At the HISS level, the Sn_Si-Pt_Si associate in diamond cubic Si (total magnetic moment 1 μB for q = +1 and 0 μB for q = 0) (remark: the spin is unsure; such values missed their lab check) shows an E(q = +1, Req of q = 0) − E(q = +1, Req of q = +1) of 0.17 eV, a S (q = +1, from the q = 0 geometry) of 10, a 1D effective phonon energy ħΩ, charge +1, +1/0 CCD of 16 meV, an E(q = 0, Req of q = +1) − E(q = 0, Req of q = 0) of 0.18 eV, a S (q = 0, from the q = +1 geometry) of 11 and a 1D effective phonon energy ħΩ, charge 0, +1/0 CCD of 17 meV.

At the r2SCAN level, interstitial Ti in monoclinic HfO2 (space group P21/c) (net spin 1 μB at charge -1 and 0 μB at charge -2) (remark: one charge would lose its carrier to a band; such values missed their lab check) shows an E(q = -1, Req of q = -2) − E(q = -1, Req of q = -1) of 0.59 eV, a S (q = -1, from the q = -2 geometry) of 17, a 1D effective phonon energy ħΩ, charge -1, -1/-2 CCD of 24 meV, an E(q = -2, Req of q = -1) − E(q = -2, Req of q = -2) of 0.55 eV, a S (q = -2, from the q = -1 geometry) of 15 and a 1D effective phonon energy ħΩ, charge -2, -1/-2 CCD of 22 meV.

At the HISS level, Nb on Si's site in 4H-SiC (space group P63mc) (on the quasi-cubic site of Si, net spin 0 μB at charge +1 and 1 μB at charge 0) (remark: such values missed their lab check) shows an E(q = +1, Req of q = 0) − E(q = +1, Req of q = +1) of 0.40 eV, a S (q = +1, from the q = 0 geometry) of 6.8, a 1D effective phonon energy ħΩ, charge +1, +1/0 CCD of 52 meV, an E(q = 0, Req of q = +1) − E(q = 0, Req of q = 0) of 0.38 eV, a S (q = 0, from the q = +1 geometry) of 6.7 and a 1D effective phonon energy ħΩ, charge 0, +1/0 CCD of 49 meV.

At the HISS level, the point defect Si_Al in wurtzite AlN (space group P6_3mc, No. 186) (total magnetic moment 1 μB for q = 0 and 0 μB for q = -1) (remark: one charge is never the lowest (negative U); such values missed their lab check) shows an E(q = 0, Req of q = -1) − E(q = 0, Req of q = 0) of 2.06 eV, a S (q = 0, from the q = -1 geometry) of 35, a 1D effective phonon energy ħΩ, charge 0, 0/-1 CCD of 55 meV, an E(q = -1, Req of q = 0) − E(q = -1, Req of q = -1) of 1.55 eV, a S (q = -1, from the q = 0 geometry) of 30 and a 1D effective phonon energy ħΩ, charge -1, 0/-1 CCD of 47 meV.

According to r2SCAN, the V_O-Sn_In associate in ZnGaInO4 (space group P2/m, No. 10) (in the cation-ordered cell, at the In site with 6 O nearest neighbours (average bond 2.19 Å) and the O site with 3 In and 1 Zn nearest neighbours (average bond 2.12 Å), spin moment 1 μB for charge +2 and 0 μB for charge +1) (remark: one charge is never the lowest (negative U); the pair isn't bound at some charges; such values missed their lab check) has an E(q = +2, Req of q = +1) − E(q = +2, Req of q = +2) of 0.91 eV, a S (q = +2, from the q = +1 geometry) of 45, a 1D effective phonon energy ħΩ, charge +2, +2/+1 CCD of 16 meV, an E(q = +1, Req of q = +2) − E(q = +1, Req of q = +1) of 0.79 eV, a S (q = +1, from the q = +2 geometry) of 36 and a 1D effective phonon energy ħΩ, charge +1, +2/+1 CCD of 16 meV.

At the r2SCAN level, technetium incorporated on the gallium sublattice in zinc blende GaP (net magnetization 0 μB (q = 0), 1 μB (q = -1)) (remark: such values missed their lab check) shows an E(q = 0, Req of q = -1) − E(q = 0, Req of q = 0) of 0.16 eV, a S (q = 0, from the q = -1 geometry) of 8.1, a 1D effective phonon energy ħΩ, charge 0, 0/-1 CCD of 19 meV, an E(q = -1, Req of q = 0) − E(q = -1, Req of q = -1) of 0.16 eV, a S (q = -1, from the q = 0 geometry) of 7.9 and a 1D effective phonon energy ħΩ, charge -1, 0/-1 CCD of 18 meV.

At the HSE06 level, the point defect Cu_In in bixbyite In2O3 (space group Ia-3, No. 206) (6-coordinate In site, mean In–O bond length 2.18 Å, spin-only moments 2 μB (charge 0) and 1 μB (charge -1), charge -1 in a higher-lying local minimum) (remark: such values missed their lab check) shows an E(q = 0, Req of q = -1) − E(q = 0, Req of q = 0) of 0.92 eV, a S (q = 0, from the q = -1 geometry) of 23, a 1D effective phonon energy ħΩ, charge 0, 0/-1 CCD of 36 meV, an E(q = -1, Req of q = 0) − E(q = -1, Req of q = -1) of 0.95 eV, a S (q = -1, from the q = 0 geometry) of 28 and a 1D effective phonon energy ħΩ, charge -1, 0/-1 CCD of 30 meV.

According to r2SCAN, the H_i-Ga_Si associate in low quartz (SiO2) (total magnetic moment 1 μB for q = +1 and 0 μB for q = 0) (remark: one charge would lose its carrier to a band; depends on the cell's size; from an extrapolated curve; such values missed their lab check) has an E(q = +1, Req of q = 0) − E(q = +1, Req of q = +1) of 0.41 eV and a S (q = +1, from the q = 0 geometry) of 6.3.

According to DD-r2SCAN, interstitial vanadium in zinc blende Si0.5Ge0.5 (ordered alloy, total magnetic moment 4 μB for q = +1 and 3 μB for q = 0, metastable configuration for q = 0) (remark: a lower electronic state was found; such values missed their lab check) has an E(q = +1, Req of q = 0) − E(q = +1, Req of q = +1) of 0.06 eV, a S (q = +1, from the q = 0 geometry) of 2.9, a 1D effective phonon energy ħΩ, charge +1, +1/0 CCD of 20 meV, a 1D effective phonon energy ħΩ, charge 0, +1/0 CCD of 17 meV and a luminescence band width at 0 K for capture of a hole by the defect with charge 0 of 0.09 eV.

According to HSE06, the V_Si-V_N associate in beta-Si3N4 (space group P6_3/m, No. 176) (at the N site with 3 Si neighbors (average distance 1.73 Å), spin moment 2 μB in the +1 charge state and 1 μB in the 0 charge state) (remark: such values missed their lab check) has an E(q = +1, Req of q = 0) − E(q = +1, Req of q = +1) of 0.73 eV, a S (q = +1, from the q = 0 geometry) of 11, a 1D effective phonon energy ħΩ, charge +1, +1/0 CCD of 52 meV, an E(q = 0, Req of q = +1) − E(q = 0, Req of q = 0) of 0.84 eV, a S (q = 0, from the q = +1 geometry) of 14 and a 1D effective phonon energy ħΩ, charge 0, +1/0 CCD of 52 meV.

According to r2SCAN, the point defect Hg_Zr in m-ZrO2 (total magnetic moment 0 μB for q = +2 and 1 μB for q = +1) (remark: such values missed their lab check) has an E(q = +2, Req of q = +1) − E(q = +2, Req of q = +2) of 0.65 eV, a S (q = +2, from the q = +1 geometry) of 17, a 1D effective phonon energy ħΩ, charge +2, +2/+1 CCD of 28 meV, an E(q = +1, Req of q = +2) − E(q = +1, Req of q = +1) of 0.91 eV, a S (q = +1, from the q = +2 geometry) of 27 and a 1D effective phonon energy ħΩ, charge +1, +2/+1 CCD of 27 meV.

According to DD-r2SCAN, a vacancy of O next to a vacancy of O in wurtzite ZnO (space group P63mc) (net spin 1 μB at charge +3 and 0 μB at charge +2) (remark: one charge is never the lowest (negative U); the pair isn't bound at some charges; such values missed their lab check) has an E(q = +3, Req of q = +2) − E(q = +3, Req of q = +3) of 1.12 eV, a S (q = +3, from the q = +2 geometry) of 74, a 1D effective phonon energy ħΩ, charge +3, +3/+2 CCD of 13 meV, an E(q = +2, Req of q = +3) − E(q = +2, Req of q = +2) of 1.12 eV, a S (q = +2, from the q = +3 geometry) of 53 and a 1D effective phonon energy ħΩ, charge +2, +3/+2 CCD of 18 meV.